Crystal & Symmetry & Case & Functional & Remark & Result \\
\hline
RuNi$_4$ & I4/m, #87 & (110) slab, 11.9 Å thick film & PBEsol & - & mean density of states in a window of roughly ±0.2 eV centred on E$_F$ 1.699 states/eV per atom \\
Mg$_2$PtAl & P6$_3$/mmc, #194 & (11$\bar{2}$0) slab, 10.9 Å thick film & r2SCAN & - & mean density of states in a window of roughly ±0.2 eV centred on E$_F$ 0.436 states/eV per atom \\
Sc$_4$ZrZn & P4/mmm, #123 & (110) slab, 4.5 Å thick film & HISS & - & mean density of states in a window of roughly ±0.2 eV centred on E$_F$ 0.761 states/eV per atom \\
InSnSb & P63mc & (11-20) surface, 8.5 Å film & LDA & - & mean density of states in a window of roughly ±0.2 eV centred on E$_F$ 0.331 states/eV per atom \\
CaAg$_2$Sn & Pmmn, #59 & - & LDA (VWN) & - & mean density of states in a window of roughly ±0.2 eV centred on E$_F$ 0.251 states/eV per atom \\
Pt$_2$AuSn$_4$ & - & (0001)-cut slab, ~9 Å thick, indexed on the ordered crystal's axes, outermost Sn replaced by Si & MVS & doubtful & mean density of states in a window of roughly ±0.2 eV centred on E$_F$ 0.489 states/eV per atom \\
platinum silicide (PtSi) & I4/mcm, #140 & (100) slab, 8.2 Å thick film & r2SCAN & - & mean density of states in a window of roughly ±0.2 eV centred on E$_F$ 0.366 states/eV per atom \\
Hf$_3$NbCN$_2$ & Imm2, #44 & (010) slab, 6.8 Å thick film & GAM & - & mean density of states in a window of roughly ±0.2 eV centred on E$_F$ 0.416 states/eV per atom \\
HfFeGe & I4/mmm, #139 & (001) slab, 6.6 Å thick film & BEEF-vdW & - & mean density of states in a window of roughly ±0.2 eV centred on E$_F$ 0.909 states/eV per atom; spin polarisation of the electronic states near the Fermi level 20.51 %; maximum local spin moment 2.020 μ_B \\
Pt$_5$NiCu$_4$ & P4/mmm, #123 & (110) slab, 5.8 Å thick film & HSE06 & doubtful & mean density of states in a window of roughly ±0.2 eV centred on E$_F$ 0.348 states/eV per atom \\
Mg$_3$Y$_3$PtPd$_2$ & P$\bar{6}$2m, #189 & (10$\bar{1}$0) slab, 6.3 Å thick film & WC & - & mean density of states in a window of roughly ±0.2 eV centred on E$_F$ 0.736 states/eV per atom \\
CaGa$_4$ & C2/m, #12 & (010) slab, 12.1 Å thick film & HSE06 & - & mean density of states in a window of roughly ±0.2 eV centred on E$_F$ 0.251 states/eV per atom \\
TiFe2Rh & - & (110) film, about 8 Å thick, with Mn for the outermost Fe & LDA & - & mean density of states in a window of roughly ±0.2 eV centred on E$_F$ 1.009 states/eV per atom; spin polarisation of the electronic states near the Fermi level -26.82 %; maximum local spin moment 3.169 μ_B \\
MgWRh$_2$ & P4/mmm, #123 & (110) slab, 8.1 Å thick film & r2SCAN+SOC & - & mean density of states in a window of roughly ±0.2 eV centred on E$_F$ 0.722 states/eV per atom \\
Co$_2$Ni & I4/mmm, #139 & (110) slab, 6.9 Å thick film & PBEsol & - & mean density of states in a window of roughly ±0.2 eV centred on E$_F$ 1.253 states/eV per atom; spin polarisation of the electronic states near the Fermi level -74.09 %; maximum local spin moment 1.882 μ_B \\
ordered Mn$_2$Ga$_{0.5}$Al$_{0.5}$ & Cmmm, #65 & (100) slab, 5.8 Å thick film & HSE06 & - & mean density of states in a window of roughly ±0.2 eV centred on E$_F$ 0.308 states/eV per atom; maximum local spin moment 3.954 μ_B \\
BaSrGe$_3$ & Cmcm, #63 & - & r2SCAN+SOC & - & mean density of states in a window of roughly ±0.2 eV centred on E$_F$ 0.501 states/eV per atom \\
TaMo & - & (001) film, about 11 Å thick ({110} on the underlying cubic axes) & HSE06 & - & mean density of states in a window of roughly ±0.2 eV centred on E$_F$ 0.634 states/eV per atom \\
Y3Cu2Zn4 & - & (001) film, about 8 Å thick (on the ordered crystal's own axes), with Lu for the outermost Y & vdW-DF-cx & - & mean density of states in a window of roughly ±0.2 eV centred on E$_F$ 0.894 states/eV per atom \\
Pd$_5$Au & C2/m, #12 & (010) slab, 8.3 Å thick film & PBEsol & doubtful & mean density of states in a window of roughly ±0.2 eV centred on E$_F$ 1.953 states/eV per atom \\
Cu$_7$Al$_6$ & R$\bar{3}$m, #166 & (10$\bar{1}$1) slab, 4.1 Å thick film & PBEsol & - & mean density of states in a window of roughly ±0.2 eV centred on E$_F$ 0.466 states/eV per atom \\
CaY$_2$O$_2$ & I4/mmm, #139 & (100) slab, 3.9 Å thick film & r2SCAN & doubtful & mean density of states in a window of roughly ±0.2 eV centred on E$_F$ 0.844 states/eV per atom \\
Sc$_5$ZrRu$_6$ & Immm, #71 & (001) slab, 20.2 Å thick film & HISS & - & mean density of states in a window of roughly ±0.2 eV centred on E$_F$ 0.457 states/eV per atom \\
LiCrSe2 & - & (11-20) film, about 7 Å thick ({110} on the underlying cubic axes), with Na for the outermost Li & PBEsol & - & mean density of states in a window of roughly ±0.2 eV centred on E$_F$ 0.399 states/eV per atom; spin polarisation of the electronic states near the Fermi level 100 %; maximum local spin moment 2.988 μ_B \\